Calculated properties

| Crystal | Space group | System | Theory | Near-Fermi-level density of states (DOS, window half-width ≈ 0.4 eV) [states/eV per atom] |
|---|---|---|---|---|
| PdHgRh2O6 | Cmmm | Cl substituting for O (2-fold site), 1 in 18 | r2SCAN meta-GGA | 0.603 |